| compound | space group | system | measured | functional | computed band gap [eV] |
|---|---|---|---|---|---|
| wurtzite SiGe(10-10) | - | 10.2 Å film, hydrogen-capped | Si0.5Ge0.5 (alloy, amorphous): optical gap 1.43 eV (film, hydrogenated a-Si,Ge:H, about 50 at.% Ge, magnetron sputtered, Tauc plot) | HSE06@PBE | 1.5 |
| Fe3Pt | - | (111)-cut slab, about 9 Å thick | - | DFT-PBEsol | 0.0 |
| Sc2V | P-6m2, #187 | - | - | DFT-PBE | 0.0 |
| rocksalt CsCl(001) | Fm-3m, #225 | 10.6 Å film | bulk CsCl (CsCl type, Pm-3m): band gap 8.3 eV (mostly low-temperature values) | hybrid DFT (HSE06) | 5.7 |